| formula | space group | theory | result |
|---|---|---|---|
| Mn2Pd3Pt4 | C2/m, no. 12 | r²SCAN | elastic stiffness constant C44 105 GPa; elastic stiffness constant C55 67.4 GPa; elastic stiffness constant C66 91.1 GPa; elastic stiffness constant C15 23.8 GPa; elastic stiffness constant C25 3.7 GPa; elastic stiffness constant C35 -21.8 GPa |
| La6Ir3Au | P21/m, no. 11 | r²SCAN | elastic stiffness constant C11 75.8 GPa; elastic stiffness constant C12 47.0 GPa; elastic stiffness constant C13 42.1 GPa; elastic stiffness constant C22 94.8 GPa; elastic stiffness constant C23 43.9 GPa; elastic stiffness constant C33 67.9 GPa |
| Ca2Al2Sn2O9 | Pbcn, no. 60 | r²SCAN | elastic stiffness constant C44 53.5 GPa; elastic stiffness constant C55 81.5 GPa; elastic stiffness constant C66 88.8 GPa |
| La5GaTe4 | I4/m | r²SCAN+rVV10 | elastic stiffness constant C11 125 GPa; elastic stiffness constant C12 31.2 GPa; elastic stiffness constant C13 13.4 GPa; elastic stiffness constant C33 149 GPa; elastic stiffness constant C44 17.2 GPa; elastic stiffness constant C66 33.2 GPa |
| Ba2Rh3Sn | R-3m, no. 166 | r²SCAN | elastic stiffness constant C11 133 GPa; elastic stiffness constant C12 45.8 GPa; elastic stiffness constant C13 67.5 GPa; elastic stiffness constant C33 172 GPa; elastic stiffness constant C44 25.3 GPa; elastic stiffness constant C14 5.4 GPa |
| YMg5Ag | Cmcm, no. 63 | r²SCAN | elastic stiffness constant C44 20.4 GPa; elastic stiffness constant C55 48.0 GPa; elastic stiffness constant C66 32.7 GPa |
| BiTeO4 | C2, no. 5 | r²SCAN | elastic stiffness constant C44 46.1 GPa; elastic stiffness constant C55 49.0 GPa; elastic stiffness constant C66 34.9 GPa; elastic stiffness constant C15 -4.8 GPa; elastic stiffness constant C25 -6.2 GPa; elastic stiffness constant C35 8.0 GPa |
| Ni2FeSe4 | C2/m, no. 12 | r²SCAN | elastic stiffness constant C46 -2.4 GPa |
| Sr2SnSbP | P21/m, no. 11 | r²SCAN+rVV10 | elastic stiffness constant C46 -6.1 GPa |
| MgSnVF6 | P-31c | r²SCAN+U | elastic stiffness constant C11 118 GPa; elastic stiffness constant C12 68.7 GPa; elastic stiffness constant C13 60.4 GPa; elastic stiffness constant C33 75.0 GPa; elastic stiffness constant C44 32.3 GPa; elastic stiffness constant C15 8.7 GPa |
| Y2I3 | C2/m, no. 12 | r²SCAN+rVV10 | elastic stiffness constant C11 22.1 GPa; elastic stiffness constant C12 8.0 GPa; elastic stiffness constant C13 8.9 GPa; elastic stiffness constant C22 59.1 GPa; elastic stiffness constant C23 9.5 GPa; elastic stiffness constant C33 24.1 GPa |
| FeRhPt | Cmcm, no. 63 | r²SCAN | elastic stiffness constant C11 309 GPa; elastic stiffness constant C12 193 GPa; elastic stiffness constant C13 222 GPa; elastic stiffness constant C22 302 GPa; elastic stiffness constant C23 152 GPa; elastic stiffness constant C33 301 GPa |
| C20H16MnN6O10 | P-1, no. 2 | r²SCAN+rVV10 | elastic stiffness constant C44 28.1 GPa; elastic stiffness constant C55 5.0 GPa; elastic stiffness constant C66 6.6 GPa; elastic stiffness constant C14 3.2 GPa; elastic stiffness constant C15 0.1 GPa; elastic stiffness constant C16 -2.9 GPa |
| La3PdGa5O14 | P321, no. 150 | r²SCAN | elastic stiffness constant C11 190 GPa; elastic stiffness constant C12 114 GPa; elastic stiffness constant C13 106 GPa; elastic stiffness constant C33 256 GPa; elastic stiffness constant C44 49.1 GPa; elastic stiffness constant C14 -10.0 GPa |
| Cr7(PO4)6 | P-1 | r²SCAN+U | elastic stiffness constant C11 351 GPa; elastic stiffness constant C12 68.9 GPa; elastic stiffness constant C13 72.3 GPa; elastic stiffness constant C22 223 GPa; elastic stiffness constant C23 122 GPa; elastic stiffness constant C33 206 GPa |
| PdAg2 | C2/m, no. 12 | r²SCAN | elastic stiffness constant C44 23.0 GPa; elastic stiffness constant C55 52.8 GPa; elastic stiffness constant C66 57.3 GPa; elastic stiffness constant C15 -16.4 GPa; elastic stiffness constant C25 8.1 GPa; elastic stiffness constant C35 9.2 GPa |
| ZrTi2Pd4Sb4 | Pm, no. 6 | r²SCAN | elastic stiffness constant C44 45.0 GPa; elastic stiffness constant C55 37.7 GPa; elastic stiffness constant C66 40.8 GPa; elastic stiffness constant C15 2.4 GPa; elastic stiffness constant C25 5.9 GPa; elastic stiffness constant C35 2.1 GPa |
| Ag2O3 | Fdd2 | r²SCAN | elastic stiffness constant C11 197 GPa; elastic stiffness constant C12 73.3 GPa; elastic stiffness constant C13 73.4 GPa; elastic stiffness constant C22 202 GPa; elastic stiffness constant C23 85.3 GPa; elastic stiffness constant C33 85.1 GPa |
| C3H4N4 | P-1, no. 2 | r²SCAN+rVV10 | elastic stiffness constant C11 30.2 GPa; elastic stiffness constant C12 13.8 GPa; elastic stiffness constant C13 14.9 GPa; elastic stiffness constant C22 55.8 GPa; elastic stiffness constant C23 6.5 GPa; elastic stiffness constant C33 21.6 GPa |
| hafnium monosulfide | P63/mmc, no. 194 | r²SCAN | elastic stiffness constant C11 242 GPa; elastic stiffness constant C12 127 GPa; elastic stiffness constant C13 96.2 GPa; elastic stiffness constant C33 305 GPa; elastic stiffness constant C44 162 GPa |
| ScRu4B4 | I41/acd, no. 142 | r²SCAN | elastic stiffness constant C11 410 GPa; elastic stiffness constant C12 191 GPa; elastic stiffness constant C13 193 GPa; elastic stiffness constant C33 406 GPa; elastic stiffness constant C44 99.4 GPa; elastic stiffness constant C66 90.2 GPa |
| ScNi6Al6 | Immm | r²SCAN | elastic stiffness constant C11 299 GPa; elastic stiffness constant C12 73.5 GPa; elastic stiffness constant C13 88.9 GPa; elastic stiffness constant C22 341 GPa; elastic stiffness constant C23 70.9 GPa; elastic stiffness constant C33 308 GPa |
| CH3NdO7S | P43, no. 78 | r²SCAN+rVV10 | elastic stiffness constant C11 95.6 GPa; elastic stiffness constant C12 5.6 GPa; elastic stiffness constant C13 28.4 GPa; elastic stiffness constant C33 103 GPa; elastic stiffness constant C44 29.5 GPa; elastic stiffness constant C66 12.1 GPa |
| Re2N | P63/mmc, no. 194 | r²SCAN | elastic stiffness constant C11 681 GPa; elastic stiffness constant C12 222 GPa; elastic stiffness constant C13 296 GPa; elastic stiffness constant C33 830 GPa; elastic stiffness constant C44 185 GPa |
| CsLiF2 | C2/c, no. 15 | r²SCAN | elastic stiffness constant C11 70.7 GPa; elastic stiffness constant C12 14.8 GPa; elastic stiffness constant C13 22.0 GPa; elastic stiffness constant C22 46.6 GPa; elastic stiffness constant C23 21.4 GPa; elastic stiffness constant C33 64.6 GPa |
| C6H10N8O8Zn3 | P21/c, no. 14 | r²SCAN+rVV10 | elastic stiffness constant C11 58.8 GPa; elastic stiffness constant C12 27.7 GPa; elastic stiffness constant C13 17.1 GPa; elastic stiffness constant C22 98.6 GPa; elastic stiffness constant C23 9.6 GPa; elastic stiffness constant C33 39.3 GPa |
| PtRhO2 | R-3m, no. 166 | r²SCAN | elastic stiffness constant C11 273 GPa; elastic stiffness constant C12 153 GPa; elastic stiffness constant C13 188 GPa; elastic stiffness constant C33 567 GPa; elastic stiffness constant C44 63.9 GPa; elastic stiffness constant C14 -13.5 GPa |
| SrMnRhO6 | P312, no. 149 | r²SCAN | elastic stiffness constant C11 221 GPa; elastic stiffness constant C12 111 GPa; elastic stiffness constant C13 65.8 GPa; elastic stiffness constant C33 115 GPa; elastic stiffness constant C44 42.5 GPa; elastic stiffness constant C15 -17.2 GPa |
| LaNi2O4 | C2/c, no. 15 | r²SCAN+U | elastic stiffness constant C44 66.3 GPa; elastic stiffness constant C55 65.1 GPa; elastic stiffness constant C66 46.8 GPa; elastic stiffness constant C15 29.1 GPa; elastic stiffness constant C25 14.4 GPa; elastic stiffness constant C35 3.0 GPa |
| Zn13Al2 | R-3m | r²SCAN | elastic stiffness constant C11 113 GPa; elastic stiffness constant C12 61.0 GPa; elastic stiffness constant C13 44.3 GPa; elastic stiffness constant C33 140 GPa; elastic stiffness constant C44 24.3 GPa; elastic stiffness constant C14 11.1 GPa |
| arsenic trioxide | C2, no. 5 | r²SCAN+rVV10 | elastic stiffness constant C11 57.6 GPa; elastic stiffness constant C12 24.0 GPa; elastic stiffness constant C13 2.5 GPa; elastic stiffness constant C22 43.9 GPa; elastic stiffness constant C23 6.0 GPa; elastic stiffness constant C33 25.3 GPa |
| Si2TeSe3 | Cm, no. 8 | r²SCAN+rVV10 | elastic stiffness constant C44 3.9 GPa; elastic stiffness constant C55 4.5 GPa; elastic stiffness constant C66 3.1 GPa; elastic stiffness constant C15 -4.9 GPa; elastic stiffness constant C25 3.9 GPa; elastic stiffness constant C35 4.0 GPa |